First-principles data

Crystal	Symmetry	System	Functional	Remark	Result
Ti(OiPr)4 adsorbed on Si0.5Ge0.5(100)-(2×1), with one Cl on each dimer atom	-	non-dissociative adsorption, θ = 0.41 nm⁻²	RPBE-D3//r2SCAN+rVV10	not checked against measurements; one random arrangement of the alloy; at best metastable, as a reacted form is lower in r2SCAN+rVV10	adsorption energy (negative if bound) -0.66 eV
MgZn3Se4	P-43m, #215	Cd-for-Zn substitution, chemically ordered alloy, elemental reservoirs (Δμi = 0 for all species)	r2SCAN with HSE06 band edges	not checked against measurements	formation energy with Fermi level in mid gap 0.21 eV; most stable charge with Fermi level in mid gap 0.00 e
β-Si3N4(0001) with 6.0 NH2 and 6.0 NH per nm²	-	band of the antisymmetric deformation of CH3 bonded to N (mixed with the antisymmetric deformation of CH3 bonded to C; 2 modes per cell) at the reacting site after the step N-Hf(NH2)(NEtMe)2* + NH3 → N-Hf(NH2)2(NEtMe)* + HNEtMe (earlier: Hf(NEtMe)4 binds at N-H and loses NEtMe as HNEtMe, then NH3 replaces the grafted group's NEtMe with NH2, releasing HNEtMe), 1.5 nm² cell	DFT-PBEsol	such values missed their lab check in r2SCAN+rVV10; the product may have lower forms	harmonic wavenumber (intensity-weighted mean) 1417 cm-1
α-aluminum(III) oxide	-	interstitial H, q = +1	PBEsol (partly with r2SCAN force constants) + T-matrix	not checked against measurements; the defect's scattering is probably a little low; a charged defect's resonance can depend on the cell's size	lowest resonant phonon-scattering frequency (sharp or broad, from the scattering phase shifts) 8.7 THz
interstitial H near the interface of amorphous SiO2 on β-Ga2O3(-201)	-	5.2 Å into the β-Ga2O3 from interface 1, bonded to 1 O at charge +1, bonded to 1 Ga at charge -1, Fermi level at the VBM of β-Ga2O3, against H2 molecules	HISS	one site in one model; its depth differs with its charge; not checked against measurements	formation energy (charge +1) -3.91 eV
Zn2SnO4 (P4122) with Ta on 12.5% of the Zn sites (3.1×10²¹ cm⁻³)	-	periodic array of neutral dopants, site beside 6 O, at the undoped r2SCAN lattice, site symmetry 1, no spin-orbit coupling	DFT (r2SCAN)	not checked against measurements; its carriers are neither clearly free nor bound	mean energy of the second-lowest majority-spin Ta d level in the conduction band (above the valence band edge) 4.99 eV; bottom of the second-lowest majority-spin Ta d level in the conduction band (above the valence band edge) 4.56 eV; top of the second-lowest majority-spin Ta d level in the conduction band (above the valence band edge) 5.54 eV; filling of the second-lowest majority-spin Ta d level in the conduction band 0.0 %; share on Ta of the second-lowest majority-spin Ta d level in the conduction band 52 %
ZrO2, antipolar o-phase (Pbca), Sc on 6.25% of cation sites, 1.56% of O sites vacant for charge compensation and another 3.12% of O sites vacant without compensation	-	zero pressure, one Zr30Sc2O61 SQS	r2SCAN+rVV10	not checked against measurements	shortest edge of the pseudocubic cell 5.032 Å; middle edge of the pseudocubic cell 5.073 Å; longest edge of the pseudocubic cell 5.247 Å
the reaction Ni(tmeda)Cl2* → Ni(CH3N(CH2)CH2CH2N(CH3)CH3)Cl2* + H* on Ni/Si-terminated NiSi(111) precovered with 7.8 Ni per nm²	-	1.54 nm² cell, tmeda: tetramethylethylenediamine	optB88-vdW//rev-vdW-DF2	the same calculation in rev-vdW-DF2 missed its lab check on clean surfaces' barriers	energy of the transition state relative to the gas-phase reactant -1.75 eV
hydroxylated monoclinic ZrO2(001), with 7.5 bridging OH per nm²	-	etch step HCl(g) → Cl (on 1 Zr) + H (on 1 O) (HCl splitting its H-Cl bond, starting over Zr and O), 1.07 nm² cell	rev-vdW-DF2//r2SCAN+rVV10	not checked against measurements	reaction energy (from the separated reactants to the product) -1.32 eV
O-vacancy defect near the interface of an amorphous ZrO2 film on amorphous SiO2	-	distance to interface 2 = 4.7 Å, in a-ZrO2, Zr coordination number 2	hybrid DFT (HSE06)	one site in one model; a metastable level; the glass itself may hold the carrier; this method missed its lab check	vertical level above valence band of amorphous ZrO2 (charge +1 to 0) 5.14 eV; relaxation energy after the vertical transition (charge +1 to 0) 0.85 eV; vertical level above valence band of amorphous ZrO2 (charge 0 to +1) 3.10 eV; relaxation energy after the vertical transition (charge 0 to +1) 1.19 eV; mass-weighted displacement ΔQ between the charge states (+1/0) 7.2 amu^½ Å
gas-phase ligand exchange TiCpCl3 + Zn(C2H5)2 → Ti(C2H5)CpCl2 + Zn(C2H5)Cl	-	-	ωB97X-D3(BJ)	-	Ti-Cl distance (reacting bond in the first reactant) 2.21 Å; Ti-Cl Mayer bond order (reacting bond in the first reactant) 1.14; Hirshfeld charge on the Ti in the first reactant 0.35 e; Zn-C distance (reacting bond in the second reactant) 1.96 Å; Zn-C Mayer bond order (reacting bond in the second reactant) 0.97; Hirshfeld charge on the Zn in the second reactant 0.48 e
reaction dmap* → CH3N(CH3)CH2C(CH3)O* + H* on Al/Ni-terminated NiAl(110) precovered with 2.4 dmap per nm²	-	1.64 nm² cell, dmap: 1-dimethylamino-2-propoxide	harmonic transition-state theory on RPBE//rev-vdW-DF2	the layer rearranges into a lower form than its reference; the layer has a lower arrangement that the search missed; the layer rearranges into a higher form than its reference, and a lower one may exist	log10 of the backward rate constant in s⁻¹ (300 °C, per site at unit coverages) -3.8
O vacancy with 2 N in place of 2 O beside it near the interface of amorphous HfO2 on monolayer MoS2	-	within non-crystalline HfO2, 1.1 Å from interface no. 1	r2SCAN+rVV10	one site in one model; shallow levels aren't counted; involves a charge at which two N have bonded as N2 or its anion; the defect moves or rebonds away from this site; includes a wider rearrangement of the stack	stable charge with the Fermi level at the VBM of monolayer MoS2 6 e; stable charge with the Fermi level at the CBM of monolayer MoS2 0.00 e
a-GaZnO (Ga:Zn = 1:2)	-	Ga atom (with a share of the trapped electrons; neighbours O at 1.90, 1.93, 2.16 and 2.19 Å; nearest metal Zn at 2.78 Å; 1.78 Å from the defect) at an O vacancy with one H 2.4 Å away (charge -1; as H on metal; the missing O was bonded to 1 Ga and 3 Zn; the metals nearest to the vacant site are Zn at 1.6 Å, Ga at 1.8 Å, Zn at 2.0 Å, Zn at 2.5 Å and Zn at 3.5 Å)	LAK on r2SCAN geometries	such values missed their lab check; a learned potential made the glass; metals trap two of the electrons, and in HSE06 such forms are almost never as stable as charge +1	quadrupole coupling C_Q of ⁷¹Ga 17.5 MHz; field-gradient asymmetry η 0.76
one adsorbed Zn atom on an W(110) substrate	-	-	DFT-PBEsol	the same calculation in r2SCAN+rVV10 missed its lab check on barriers	hopping diffusion barrier in the easiest direction 0.294 eV
bare (10-10)-oriented AlN surface	-	ordered monolayer of the thiol C10H5F17S (R-SH → RS* + H*, R = 1H,1H,2H,2H-perfluorodecyl, H* on a surface anion)	optB88-vdW on rev-vdW-DF2 geometries	not checked against measurements; a small difference, which magnifies errors; at one density or more, a packing with broken molecules is lower, so the layer may not last	reaction energy per added molecule (on going from 2.16 to 2.59 per nm², negative if favourable) -3.3 eV; reaction energy per added molecule (on going from 2.59 to 3.24 per nm², negative if favourable) -4.9 eV
Si2H6 adsorbed on Si-terminated MnP-type RhSi(011) (axes b < a < c) precovered with 4.4 PF3 per nm²	-	surface cell area 1.58 nm²	RPBE//rev-vdW-DF2	the same calculation in rev-vdW-DF2 missed its lab check on clean surfaces; an adsorbed state may be short-lived; it binds differently on the clean surface	change in adsorption energy from the clean surface (positive if weaker) 0.10 eV
Ru(EtCp)2 adsorbed on fluorinated monoclinic HfO2(001), with 7.6 bridging F per nm²	-	non-dissociative adsorption, θ = 0.95 nm⁻²	RPBE-D3//r2SCAN+rVV10	not checked against measurements; one of several forms of this termination; the surface is metastable, as it has a lower form	adsorption energy (negative if bound) -0.86 eV
Br-terminated Si(100)-(2×1) (one Br per dimer atom)	-	In atom (in C2H6In; bonded to 2 C, and to Br of the surface) of reacted InMe3 (split into C2H6BrIn (with Br from the slab, with no bond to the surface) and CH3 (on Si)), coverage 0.85 × 10¹⁴ cm⁻²	r2SCAN on r2SCAN+rVV10 geometries	other products may be lower	Bader charge of In (ground state) 1.24 e; Bader charge of In (with the core hole, counting its charge) 1.58 e; adsorbate's gain of Bader electrons with the core hole (which overstates the charge transfer) 0.33
uncovered (110) face of molybdenum	-	band of the umbrella of CH3 bonded to N (one mode per cell) at the reacting site after the step NMe2* → MeN=CH2* + H* (earlier: NMe2 is adsorbed alone), cell area 1.1 nm²	r2SCAN+rVV10	not checked against measurements; the product may have lower forms	infrared intensity (per cell, field normal to the surface) 0.1 km/mol
F-covered monoclinic ZrO2(-111), 18.0 F atoms/nm²	-	top Zr atom (originally bonded to 6 F; already out on the surface, 6.4 Å from its lattice site) carrying 4 C2H5 (the surface has 4 F fewer), reconstructed surface, 1.33 nm² cell	r2SCAN+rVV10	includes a rearrangement of the surface; the surface has many rebuilt forms, and lower ones may exist; the surface is metastable, as it has a lower form	Bader charge of the Zr atom 2.21 e; total Bader charge of the ligands -1.82 e; outward displacement of the Zr atom 0.19 Å; length of the Zr atom's shortest bond to the surface 2.14 Å; number of the Zr atom's remaining bonds to the surface 1
(001) silicon with Hf0.5Zr0.5O2 over an interlayer of SiO2	-	O atom (bonded to 1 Si at 1.65 Å, 1 Hf at 2.12 Å and 1 Zr at 2.43 Å; 4.7 Å from the defect's centre; 0.8 Å into the amorphous SiO2 from the SiO2/Hf0.5Zr0.5O2 interface nearest the channel's lower face) at interstitial H (charge +1; 1.2 Å into the amorphous SiO2 from the SiO2/Hf0.5Zr0.5O2 interface nearest the channel's lower face) in a stack	PBEsol ΔSCF on HSE06 geometries	atoms' shifts narrowly missed their lab check; one small model of the interface; a final state kept from drawing electrons into an empty level	core-level O 1s binding-energy shift (relative to the mean line inside the amorphous SiO2 on the channel's upper face without the defect) -0.42 eV; initial-state part of the O 1s shift (relative to the mean line inside the amorphous SiO2 on the channel's upper face without the defect) 0.25 eV; final-state (screening) part of the O 1s shift (relative to the mean line inside the amorphous SiO2 on the channel's upper face without the defect) -0.67 eV
gas-phase reaction MoH2Cp2 + SiH(NH2)3 → MoH3Cp + Si(NH2)3(cyclo[CHCHCHCHCH])	-	second reactant: a molecular model of a hydride on nitride; surface modeled: silicon nitride	ωB97M-V//ωB97X-D3(BJ)	not checked against measurements; the saddle lies below the separated products; another of the model's groups binds in the highest saddle, which may lie too low	activation enthalpy at 298 K (from separated reactants, singlet path) 209.7 kJ/mol
the gas-phase abstraction MoHCp(CO)3 + Cl → MoCp(CO)3 + HCl	-	-	PW6B95-D3(BJ)//ωB97X-D3(BJ)	the same calculation in ωB97M-V missed its lab check on activation energies	activation enthalpy at 298 K (from separated reactants, doublet path) -95.0 kJ/mol
HF-assisted Ge–F bond hydrolysis in aqueous [GeF4-F]⁻	-	1 M etchant, 3 more waters treated explicitly, associative channel	r2SCAN-D4/SMD//B3LYP-D4	this method missed its lab check	Gibbs energy barrier at 25 °C (largest rise from the reactants or any minimum reached first, even off the path) 70.1 kJ/mol; log10 of the Eyring rate per bond in s⁻¹ (25 °C, 1 mol/L of etchant) 0.5
Al_Ni at the CSL interface between NiAl(110) and bcc Ta(110)	-	substituting on the most compressed Ni site, one antisite atom per 0.70 nm², matched at 2:3 surface cells, rotated by 0°, Ta strained by 0.1% and 0.1%	DFT (r2SCAN)	not checked against measurements; an idealized interface, with no sites tried inside the Ta	segregation energy from a substitutional site in bulk NiAl (negative if bound) 0.03 eV
niobium(III) nitride (NbN)	P-6m2, #187	K-for-Nb substitution	PBEsol on r2SCAN geometries	not checked against measurements; a structure wasn't relaxed in its final electronic state	solution energy (against bulk K and bulk Nb) 6.58 eV
product complex of the gas-phase reaction Ru(cyclo[CHCHCHCHN])(EtCp) + Si(OH)3(Si(OH)3) → Ru(Si(OH)3)(EtCp) + Si(OH)3(cyclo[NCHCHCHCH])	-	singlet; second reactant: a molecular model of an oxygen vacancy, which is an Si-Si bond; surface modeled: silica	PW6B95-D3(BJ)//ωB97X-D3(BJ)	not checked against measurements	enthalpy at 298 K relative to the separated reactants -75.3 kJ/mol
splitting of surface-bound N2H4 into 2 surface-bound NH2 fragments on the (211) face of iridium already carrying 9.1 NH per square nanometer	-	surface cell area 1.09 nm²	RPBE//rev-vdW-DF2	the barrier may be too high, as the path starts above the reactants' lowest state; the saddle has no imaginary mode on a rigid slab; the layer rearranges into a higher form than its reference, and a lower one may exist; the barrier may be too low, as DFT didn't follow the whole path; any barrier to entering the layer is left out	energy of the transition state relative to the gas-phase reactant 0.94 eV
amorphous In-Ga-Zn-O (In:Ga:Zn = 1:3:6)	-	O atom (bonded to 2 Ga and 1 Zn; 3.04 Å from the defect) (the higher in coupling of 2 such) at an O vacancy (charge 0; the missing O was bonded to 1 Ga and 3 Zn; nearest metals Zn at 1.5 Å, Ga at 1.6 Å, Zn at 2.0 Å, Zn at 2.7 Å and Zn at 3.5 Å)	DFT (r2SCAN)	such values missed their lab check; a learned potential made the glass	quadrupole coupling C_Q of ¹⁷O 6.25 MHz; field-gradient asymmetry η 0.12
SiH2Cl adsorbed on Si-terminated Mo3Si(110) precovered with 8.9 Cl per nm²	-	surface cell area 1.35 nm²	rev-vdW-DF2	-	shortest bond from adsorbate Si to surface Si 2.42 Å; longest Si-H bond length within the adsorbate 1.49 Å; Si-Cl bond length within the adsorbate 2.10 Å
anatase TiO2	I41/amd	Sc on Ti's site, net spin 1 μB at charge 0 and 0 μB at charge -1	HISS + one-dimensional multiphonon theory with HSE06 coupling	the same atoms are lower as another defect; the carrier changes its orbital on the way; the host also self-traps holes; from an extrapolated curve; near or past the s-wave limit, so it only shows fast capture; such values missed their lab check badly, and real capture can be far faster	direct multiphonon capture cross-section at 300 K (hole capture at charge -1) 4.4e-14 cm²